r2SCAN gives the (100) surface of CoNi2Au3Sn6 (C2/m) (12.7 Å film) a density of electronic states g(E) within roughly 0.2 eV on either side of the Fermi level of 0.573 states/eV per atom.
PBEsol predicts that a (11-20) slab of La₂LuScO₆ (P-6m2) (film 3.8 angstroms in thickness) has a γ_surf of 0.96 J m⁻².
r2SCAN gives a (10-10) slab of Mn₃Cu₄Ge₂ (P-62m) (film 12.0 angstroms in thickness) a density of electronic states g(E) within roughly 0.2 eV on either side of the Fermi level of 0.377 states/eV per atom, a spin polarisation near the Fermi level of -13.03 % and a maximum local spin moment of 4.054 μ_B.
HSE06 predicts that a (010) slab of CaPdNiAl₅ (Imm2) (film 10.9 angstroms in thickness) (remark: doubtful: it includes the strain energy of another functional's geometry) has a γ_surf of 1.40 J m⁻².
PBEsol predicts that Y2CrMoCSi2 (Cm) has a density of electronic states g(E) within roughly 0.2 eV on either side of the Fermi level of 0.341 states/eV per atom, an arithmetic mean of the Voigt and Reuss shear moduli of 80.60 GPa, an E_Hill of 204.2 GPa, a Poisson's ratio (Voigt–Reuss–Hill average) of 0.267, a speed of sound (longitudinal, polycrystalline) of 6.654 km/s and a polycrystalline shear wave velocity of 3.751 km/s.
PBEsol predicts that the (110) surface of Ba2CdP2 (Cmc21) (12.9 Å film) has a γ_surf of 0.81 J m⁻².
r2SCAN+rVV10 predicts that a two-dimensional crystal of Nb₄GeSe₈ (C2/m) (layer count 1) has a cleavage energy E_cl of 0.44 J m⁻².
r2SCAN gives Cu substituting for Pd in YPt5Pd2 (Pbam) (1 in 8) a lattice constant a of 5.641 Å, a b-axis length of 11.48 Å, a c lattice constant of 3.988 Å, an average distance from the dopant site to its 12 nearest neighbors of 2.818 Å and a volume change per atom of -0.419 %.
r2SCAN+rVV10 predicts that Cu has a density of electronic states g(E) within roughly 0.4 eV on either side of the Fermi level of 0.284 states/eV per atom.
r2SCAN gives the Na_Ba defect in K2NiF4-type Ba₂ZrO₄ (site fraction 1/10) a maximum local spin moment of 0.104 μ_B.
Measurements on Pd1.5Te2 (alloy) find a band gap of 0 eV (a metal, no gap). SG4 predicts that Pd3Te4 (C2/m) has a calculated energy gap of 0.00 eV.
HSE06 predicts that a (101) slab of D1a WNi₄ (film 6.0 angstroms in thickness) has a vacuum work function of 4.77 eV.
r2SCAN+SOC gives Ga substituting for Pd in A15 V3Pd (Pm-3n) (12.5% Ga) a density of electronic states g(E) within roughly 0.4 eV on either side of the Fermi level of 1.135 states/eV per atom.
MACE-MPA-0 (machine-learned potential) predicts that WRuNiSi₃ (R3m) has a V/N of 15.0 A^3/atom.
HSE06 predicts that a (10-10) slab of Sc₃Au₂CuZn₃ (P-62m) (film 18.2 angstroms in thickness) has a calculated energy gap of 0.00 eV.
MACE-MPA-0 (machine-learned potential) predicts that the (10-10) surface of Ir5Co (P-62m) (8.1 Å film) (remark: not the ground state) has a γ_surf of 2.80 J m⁻².
LDA predicts that In₂Te₅ (C2/m) has a calculated minimum direct band gap of 1.043 eV.
HSE06 gives a (100) slab of Ti₂NbVO₈ (Imm2) (film 9.8 angstroms in thickness) a vacuum work function of 4.84 eV.
PBEsol predicts that Nb₃MnSe₆ (P6₃22) has a lattice constant a of 5.984 Å and a c lattice constant of 12.62 Å.
HSE06 gives TaMn₂Si (Fm-3m) a density of electronic states g(E) within roughly 0.2 eV on either side of the Fermi level of 0.439 states/eV per atom, a spin polarisation near the Fermi level of -100 % and a maximum local spin moment of 0.773 μ_B.
LDA predicts that Ga substituting for In in Pd7In (Fm-3m) (1 in 4) has a density of electronic states g(E) within roughly 0.4 eV on either side of the Fermi level of 1.207 states/eV per atom.
vdW-DF2 gives the (100) surface of Hf2Mo3Ge4 (P21/c) (12.8 Å film) a vacuum work function of 4.74 eV.
r2SCAN predicts that a neutral Ga vacancy (next to 1 Ga, 2 S and 1 Te) in a sheet of Ga4TeSeS2 (32-atom cell, from the pure elements) (remark: doubtful: it includes the strain energy of another functional's geometry) has a defect formation enthalpy ΔH_f of 2.37 eV.
rev-vdW-DF2 gives a neutral Y vacancy in Y2GaSnGe (P21/m) (30-atom cell) a density of electronic states g(E) within roughly 0.4 eV on either side of the Fermi level of 0.585 states/eV per atom.
vdW-DF-cx gives a (101) slab of WRh₃Al₂ (P4/mmm) (film 11.0 angstroms in thickness) a vacuum work function of 3.92 eV.
LDA gives the Ge_In defect (site 1 of 2) in In₃GaAl₂Sb₆ (P2) (site fraction 1/6) (remark: doubtful: it includes the strain energy of another functional's geometry) a substitution energy of 0.92 eV.
PBEsol predicts that the S_As defect (site 1 of 2) in Ga₃NPAs (P3m1) (site fraction 1/8) (remark: doubtful: the moment doesn't fit the electron count, so bands are partly filled on this k-mesh) has a net magnetic moment of the simulation cell (spin only) of 0.554 μ_B and a maximum local spin moment of 0.034 μ_B.
r2SCAN gives Ca₂Mg₃In₂ (P-1) a lattice constant a of 4.763 Å, a b-axis length of 6.140 Å, a c lattice constant of 7.639 Å, a density of 3.347 g cm⁻³, a mean nearest-neighbour distance of 3.082 Å and an average distance between In and its 10 nearest neighbours of 3.197 Å.
r2SCAN gives a (110) slab of ScZrRu₂ (Fm-3m) (film 4.5 angstroms in thickness) a γ_surf of 2.18 J m⁻².
HSE06 predicts that a (001) slab of Ba₂VO₄ (I4/mmm) (film 13.3 angstroms in thickness) (remark: doubtful: this k-mesh is coarse for a metal) has an ionization potential of 2.60 eV.
PBEsol predicts that Ta₂W₃C₅ (P-6m2) has a stiffness matrix element C33 of 902.5 GPa, a stiffness matrix element C44 of 206.1 GPa and a Poisson's ratio (Voigt–Reuss–Hill average) of 0.244.
BEEF-vdW gives a two-dimensional crystal of ZrSn₂PtSe₈ (C2) (layer count 1) an ionization potential of 6.07 eV.